First-principles data

cubic PtSbAs in P213
functional: DFT-LDA
remark: doubtful: it includes the strain energy of another functional's geometry
formation enthalpy: -0.52 eV per atom

Y8As4P3S in R-3m, neutral As-on-P antisite, 32-atom cell
functional: HSE
average DOS within approximately ±0.4 eV of the Fermi level: 0.147 states/eV per atom

TaCo8 in I4/mmm
functional: EAM (force field)
volume: 11.8 Å³ per atom

orthorhombic NiZr3 in Cmcm
functional: r2SCAN+rVV10
average DOS within approximately ±0.4 eV of the Fermi level: 1.030 states/eV per atom

monoclinic ordered Hf0.8Zr0.2Se2 in C2/m, ultrathin sheet, 1 layer
functional: DFT-LDA
valence band maximum below the vacuum level: 5.73 eV

orthorhombic PtTa8 in Fmmm, Zr_Ta (next to 8 Ta), 1 in 32
functional: r2SCAN+D3(BJ)
average DOS within approximately ±0.4 eV of the Fermi level: 0.868 states/eV per atom

SrLa2SnO6 in P21/c, (001) surface, 12.0 Å film
functional: r²SCAN
surface energy: 0.87 J/m2

monoclinic AlIn6As2Sb5 in Cm, V_In^{0} (site 4 of 6), 42-atom cell
functional: B3LYP
computed HOMO-LUMO energy gap ΔEHL: 0.000 eV

orthorhombic NiGe in Pnma, (010) surface, 6.9 Å film
functional: r2SCAN+rVV10
remark: doubtful: it includes the strain energy of another functional's geometry
surface energy: 1.86 J/m2

tetragonal Ga2MgTe4 in I-42m
functional: r2SCAN+rVV10
remark: doubtful
directional harmonic mean hole mass ⟨1/mh*⟩⁻¹: 0.301 m0

Co3Fe2, (0001) surface slab, about 10 Å thick ({111} on the underlying cubic axes), with Ni for the outermost Fe
functional: r²SCAN
WF: 4.75 eV

tetragonal Au2Pd3Pt in P4/mmm, Pt_Au^{0}, 24-atom cell, from the pure elements
functional: PET-MAD-S 1.6 (machine-learned potential)
formation energy: 0.22 eV

stannite-type ZnCu2SiTe4, Rh_Cu, 1 in 10
functional: GGA-PBEsol
remark: doubtful
substitution energy: 1.02 eV

In3Te2, (11-20) surface slab, about 9 Å thick
functional: GGA-PBEsol
average DOS within approximately ±0.2 eV of the Fermi level: 0.386 states/eV per atom

monoclinic Ga2Pt2YSr in C2/m, V_Sr^{0}, 24-atom cell
functional: r²SCAN
average DOS within approximately ±0.4 eV of the Fermi level: 0.563 states/eV per atom

Fe2LaSi, (11-20) surface slab, about 8 Å thick (on the ordered crystal's own axes), with Ni for the outermost Fe
functional: HSE
remark: doubtful
WF: 3.37 eV

tetragonal Ga4Rh5Ti(1 1 0) in P4/mmm, 4.2 Å film
functional: HSE
computed energy band gap: 0.00 eV

tetragonal Ga5RuSc in P4/mmm, Lu_Sc, 1 in 4
functional: v2-sregTM
average DOS within approximately ±0.4 eV of the Fermi level: 0.366 states/eV per atom

monoclinic SnGaY2Ge in P21/m
functional: HISS
average DOS within approximately ±0.4 eV of the Fermi level: 0.377 states/eV per atom

Ti5Ni3 in Im-3m
functional: DFT-LDA
remark: doubtful: the average over energy may be far from the value at the Fermi level itself, and can even change the other way
average DOS within approximately ±0.4 eV of the Fermi level: 1.413 states/eV per atom

tetragonal VRbN2 in I-42d
functional: GGA-PBEsol
remark: doubtful: the cell is unstable against strain in DFT
elastic tensor component C11: 123.4 GPa
elastic tensor component C12: 15.71 GPa
elastic tensor component C13: 44.18 GPa
elastic tensor component C33: 95.70 GPa
elastic tensor component C44: -400.1 GPa

tetragonal Al5Pd4Co(1 1 0) in P4/mmm, 4.2 Å film
functional: GGA-PBEsol
surface energy: 1.64 J/m2

Zr2ZnAl in Amm2, (010) surface, 10.1 Å film
functional: r2SCAN+rVV10+SOC
average DOS within approximately ±0.2 eV of the Fermi level: 1.025 states/eV per atom

RbCoBiCl6 in P312, (11-20) surface, 13.4 Å film
functional: DFT-LDA
remark: doubtful: it includes the strain energy of another functional's geometry
surface energy: 0.28 J/m2